DFT results

At the r2SCAN meta-GGA level, the rubidium bismuth oxide RbBiO₃ (Pm3̄m) shows a fraction of incident solar radiation absorbed by a flat surface of 77 % and a visible light transmittance of a film 200 nm thick of 5 %. At the r²SCAN+rVV10 level, the Sr-Au-Zn compound SrAu₄Zn₂ (I4/mmm) shows a fraction of incident solar radiation absorbed by a flat surface of 33 %, a plasmonic quality factor −ε_1/ε_2 at 633 nm of 0.45, a reflectance R at λ = 633 nm of 68 %, a visible light transmittance of a film 10 nm thick of 21 % and a polarization contrast in reflectance at 633 nm of 5 points. At the r2SCAN meta-GGA level, BaSn3 (P63/mmc) shows a fraction of incident solar radiation absorbed by a flat surface of 40 %, a plasmonic quality factor −ε_1/ε_2 at 532 nm of 0.00, a reflectance R at λ = 532 nm of 57 %, a visible light transmittance of a film 10 nm thick of 22 % and a polarization contrast in reflectance at 532 nm of 13 points. At the r2SCAN meta-GGA level, TaNbC2 (R-3m) shows a fraction of incident solar radiation absorbed by a flat surface of 34 %, a plasmonic quality factor −ε_1/ε_2 at 633 nm of 0.67, a reflectance R at λ = 633 nm of 59 %, a visible light transmittance of a film 10 nm thick of 45 %, a polarization contrast in reflectance at 633 nm of 3 points and a second-highest principal plasma energy divided by the highest of 1. At the r2SCAN meta-GGA level, Chevrel-phase YMo₆Se₈ shows a fraction of incident solar radiation absorbed by a flat surface of 60 %, a plasmonic quality factor −ε_1/ε_2 at 633 nm of 0.00, a reflectance R at λ = 633 nm of 44 %, a visible light transmittance of a film 10 nm thick of 28 %, a polarization contrast in reflectance at 633 nm of 4 points and a second-highest principal plasma energy divided by the highest of 0.45. At the r²SCAN+rVV10 level, the Li-Pt-Bi compound Li₂PtBi (F4̄3m) shows a fraction of incident solar radiation absorbed by a flat surface of 45 % and a second-highest principal plasma energy divided by the highest of 1. According to r2SCAN meta-GGA, tetragonal MoSi₂ has a fraction of incident solar radiation absorbed by a flat surface of 56 %, a plasmonic quality factor −ε_1/ε_2 at 633 nm of 0.00, a reflectance R at λ = 633 nm of 44 %, a polarization contrast in reflectance at 633 nm of 9 points and a second-highest principal plasma energy divided by the highest of 0.82. At the r2SCAN meta-GGA level, the barium nickel germanide BaNi₂Ge₂ (I4/mmm) shows a fraction of incident solar radiation absorbed by a flat surface of 46 %, a plasmonic quality factor −ε_1/ε_2 at 532 nm of 0.04, a reflectance R at λ = 532 nm of 39 %, a visible light transmittance of a film 10 nm thick of 47 % and a polarization contrast in reflectance at 532 nm of 18 points. According to r2SCAN meta-GGA, CaGe₄Sb₃Te₂ (R3̄m) has a fraction of incident solar radiation absorbed by a flat surface of 27 %, a plasmonic quality factor −ε_1/ε_2 at 532 nm of 0.81, a reflectance R at λ = 532 nm of 74 %, a visible light transmittance of a film 10 nm thick of 11 % and a polarization contrast in reflectance at 532 nm of 6 points. At the r2SCAN meta-GGA level, the barium copper silicide BaCu₂Si₂ (I4/mmm) shows a fraction of incident solar radiation absorbed by a flat surface of 47 %, a plasmonic quality factor −ε_1/ε_2 at 633 nm of 0.00, a reflectance R at λ = 633 nm of 42 %, a visible light transmittance of a film 10 nm thick of 41 %, a polarization contrast in reflectance at 633 nm of 9 points and a second-highest principal plasma energy divided by the highest of 0.84. At the r²SCAN+rVV10 level, CsTlPo₄ (P4/mmm) shows a fraction of incident solar radiation absorbed by a flat surface of 34 %, a plasmonic quality factor −ε_1/ε_2 at 633 nm of 3.97, a reflectance R at λ = 633 nm of 70 %, a visible light transmittance of a film 10 nm thick of 81 % and a polarization contrast in reflectance at 633 nm of 69 points. At the r2SCAN meta-GGA level, the Li-Hg compound Li₉Hg (R3̄m) shows a fraction of incident solar radiation absorbed by a flat surface of 10 %, a plasmonic quality factor −ε_1/ε_2 at 555 nm of 6.47, a reflectance R at λ = 555 nm of 91 %, a visible light transmittance of a film 10 nm thick of 65 %, a polarization contrast in reflectance at 555 nm of 2 points and a second-highest principal plasma energy divided by the highest of 1. According to r2SCAN meta-GGA, the magnesium aluminum germanide MgAl₂Ge₃ (I4₁/amd) has a fraction of incident solar radiation absorbed by a flat surface of 15 %, a plasmonic quality factor −ε_1/ε_2 at 250 nm of 3.23, a reflectance R at λ = 250 nm of 85 %, a visible light transmittance of a film 10 nm thick of 8 %, a polarization contrast in reflectance at 250 nm of 6 points and a second-highest principal plasma energy divided by the highest of 0.96. According to r2SCAN meta-GGA, T2 phase W₅SiB₂ has a fraction of incident solar radiation absorbed by a flat surface of 30 %, a plasmonic quality factor −ε_1/ε_2 at 633 nm of 0.70, a reflectance R at λ = 633 nm of 69 %, a visible light transmittance of a film 10 nm thick of 26 %, a polarization contrast in reflectance at 633 nm of 1 points and a second-highest principal plasma energy divided by the highest of 0.96. At the r²SCAN+rVV10 level, MgPtBi (F-43m) shows a fraction of incident solar radiation absorbed by a flat surface of 45 % and a second-highest principal plasma energy divided by the highest of 1. According to r2SCAN meta-GGA, the Mg-Cu-Ga compound MgCu₂Ga (Fm3̄m) has a fraction of incident solar radiation absorbed by a flat surface of 30 %, a plasmonic quality factor −ε_1/ε_2 at 250 nm of 0.90, a reflectance R at λ = 250 nm of 57 %, a visible light transmittance of a film 10 nm thick of 16 %, a polarization contrast in reflectance at 250 nm of 0 points and a second-highest principal plasma energy divided by the highest of 1. At the r2SCAN meta-GGA level, the strontium zinc germanide SrZn₂Ge₂ (I4/mmm) shows a fraction of incident solar radiation absorbed by a flat surface of 48 %, a plasmonic quality factor −ε_1/ε_2 at 532 nm of 0.00, a reflectance R at λ = 532 nm of 50 %, a visible light transmittance of a film 10 nm thick of 20 % and a polarization contrast in reflectance at 532 nm of 13 points. At the r2SCAN meta-GGA level, the Hf-Nb compound Hf₂Nb₃ (I4/mmm) shows a fraction of incident solar radiation absorbed by a flat surface of 32 %, a plasmonic quality factor −ε_1/ε_2 at 633 nm of 0.81, a reflectance R at λ = 633 nm of 63 % and a luminous transmittance T_lum at a film thickness of 10 nm of 38 %. At the r2SCAN meta-GGA level, the Li-Sn compound Li₂Sn₃ (P4/mmm) shows a fraction of incident solar radiation absorbed by a flat surface of 18 %, a plasmonic quality factor −ε_1/ε_2 at 800 nm of 1.91, a reflectance R at λ = 800 nm of 73 %, a visible light transmittance of a film 10 nm thick of 21 %, a polarization contrast in reflectance at 800 nm of 50 points and a second-highest principal plasma energy divided by the highest of 1. At the r2SCAN meta-GGA level, FeN4 (P-1) shows a fraction of incident solar radiation absorbed by a flat surface of 60 %, a visible light transmittance of a film 200 nm thick of 0.0 %, a reflectance R at λ = 633 nm of 39 %, a plasmonic quality factor −ε_1/ε_2 at 633 nm of 0.00 and a polarization contrast in reflectance at 633 nm of 18 points. At the r2SCAN meta-GGA level, the Sr-Mg-Pd compound SrMg₂Pd (Cmcm) shows a fraction of incident solar radiation absorbed by a flat surface of 28 %, a plasmonic quality factor −ε_1/ε_2 at 300 nm of 0.86, a reflectance R at λ = 300 nm of 51 % and a visible light transmittance of a film 10 nm thick of 45 %. At the r²SCAN+rVV10 level, the barium platinum phosphide BaPtP (P6̄m2) shows a fraction of incident solar radiation absorbed by a flat surface of 48 %, a plasmonic quality factor −ε_1/ε_2 at 633 nm of 0.70 and a reflectance R at λ = 633 nm of 57 %. According to r2SCAN meta-GGA, Li6Hg (R-3) has a fraction of incident solar radiation absorbed by a flat surface of 18 %, a plasmonic quality factor −ε_1/ε_2 at 555 nm of 2.86, a reflectance R at λ = 555 nm of 82 %, a visible light transmittance of a film 10 nm thick of 58 %, a polarization contrast in reflectance at 555 nm of 8 points and a second-highest principal plasma energy divided by the highest of 1. At the r2SCAN meta-GGA level, the Li-Ag-Sn compound Li₂AgSn₂ (I4₁/amd) shows a fraction of incident solar radiation absorbed by a flat surface of 47 %, a plasmonic quality factor −ε_1/ε_2 at 633 nm of 0.00, a reflectance R at λ = 633 nm of 36 %, a visible light transmittance of a film 10 nm thick of 44 %, a polarization contrast in reflectance at 633 nm of 4 points and a second-highest principal plasma energy divided by the highest of 1. At the r2SCAN meta-GGA level, antiperovskite Y₃SnC shows a fraction of incident solar radiation absorbed by a flat surface of 56 %, a plasmonic quality factor −ε_1/ε_2 at 633 nm of 0.00, a reflectance R at λ = 633 nm of 45 %, a polarization contrast in reflectance at 633 nm of 0 points and a second-highest principal plasma energy divided by the highest of 1. According to r2SCAN meta-GGA, the Pd-Ga compound PdGa₂ (Fm3̄m) has a fraction of incident solar radiation absorbed by a flat surface of 22 %, a plasmonic quality factor −ε_1/ε_2 at 800 nm of 2.90, a reflectance R at λ = 800 nm of 89 % and a visible light transmittance of a film 10 nm thick of 41 %. At the r2SCAN meta-GGA level, SrNiCd2 (Cmcm) shows a fraction of incident solar radiation absorbed by a flat surface of 36 %, a plasmonic quality factor −ε_1/ε_2 at 532 nm of 0.48, a reflectance R at λ = 532 nm of 59 %, a visible light transmittance of a film 10 nm thick of 34 % and a polarization contrast in reflectance at 532 nm of 16 points. According to r2SCAN meta-GGA, cubic Laves phase ThRu₂ has a fraction of incident solar radiation absorbed by a flat surface of 33 %, a plasmonic quality factor −ε_1/ε_2 at 633 nm of 0.09, a reflectance R at λ = 633 nm of 60 %, a visible light transmittance of a film 10 nm thick of 16 %, a polarization contrast in reflectance at 633 nm of 0 points and a second-highest principal plasma energy divided by the highest of 1. According to r2SCAN meta-GGA, the thorium bismuth telluride ThBi₂Te (Cmcm) has a fraction of incident solar radiation absorbed by a flat surface of 42 %, a plasmonic quality factor −ε_1/ε_2 at 633 nm of 0.00, a reflectance R at λ = 633 nm of 57 % and a polarization contrast in reflectance at 633 nm of 15 points. According to r²SCAN+rVV10, the indium molybdenum sulfide In₂MoS₂ (R3m) has a fraction of incident solar radiation absorbed by a flat surface of 35 %, a plasmonic quality factor −ε_1/ε_2 at 633 nm of 0.57, a reflectance R at λ = 633 nm of 66 %, a visible light transmittance of a film 10 nm thick of 41 %, a polarization contrast in reflectance at 633 nm of 6 points and a second-highest principal plasma energy divided by the highest of 1. According to r2SCAN meta-GGA, the cesium molybdenum arsenide Cs₂MoAs₂ (R3̄) has a fraction of incident solar radiation absorbed by a flat surface of 68 %, a visible light transmittance of a film 200 nm thick of 1 %, a second-highest principal plasma energy divided by the highest of 0.29, a reflectance R at λ = 555 nm of 33 %, a plasmonic quality factor −ε_1/ε_2 at 555 nm of 0.00 and a polarization contrast in reflectance at 555 nm of 4 points. According to r2SCAN meta-GGA, the Sr-In-Sn compound SrIn₂Sn (P4/mmm) has a fraction of incident solar radiation absorbed by a flat surface of 20 %, a plasmonic quality factor −ε_1/ε_2 at 300 nm of 1.16, a reflectance R at λ = 300 nm of 58 % and a visible light transmittance of a film 10 nm thick of 25 %.